First-principles data

| Formula | Space group | Case | Functional | Remark | Result |
|---|---|---|---|---|---|
| SrCaS2O8 | R-3 | uniaxially strained by -0.8% along [0001] | HSE06 | - | average volume per atom 13 Å^3/atom |
| Zr3TiSe8 | P-43m | - | LAK | - | E_form -1.1 eV/atom |
| Ca4PdCuZn2 | P-6m2 | - | HSE06+D3(BJ) | - | E_form -0.2 eV/atom |
| Al3B4P5As2 | Imm2 | -1.5% biaxial strain parallel to (010) | r2SCAN | - | average volume per atom 15 Å^3/atom |
| Sc2FeAlC | P4/mmm | - | r2SCAN+rVV10 | - | E_form -0.4 eV/atom |
| YAuO2 | P63/mmc | - | PBEsol | - | average volume per atom 16 Å^3/atom |
| CdCuMg2O4 | Pmm2 | - | vdW-DF-cx | - | average DOS within approximately ±0.2 eV of the Fermi level 0.247 states/eV per atom; largest on-site spin moment 0.001 μB |
| Ge4SSe2Te | P4/mmm | - | PBEsol | - | calculated band-gap energy 0.0 eV |
| BeCN2 | I-42d | - | r2SCAN | - | second-order elastic constant C33 433.5 GPa; second-order elastic constant C44 46.58 GPa; Poisson's ratio νH in the Hill approximation 0.290; speed of sound (longitudinal, polycrystalline) 9.251 km/s; polycrystalline transverse sound velocity 5.035 km/s; Debye temperature from elastic wave velocities 791.4 K |
| C8H6BrN3O2 | P-1 | at a pressure of 2 GPa | HSE06+D3(BJ) | - | calculated Eg (direct) 3.866 eV |
| FeTi2Ga2 | P4/mbm | +3% biaxial strain parallel to (001) | r2SCAN | doubtful | average volume per atom 16 Å^3/atom |
| NaO2I | C2/c | - | AM05 | doubtful: it includes the strain energy of another functional's geometry | E_form -0.7 eV/atom |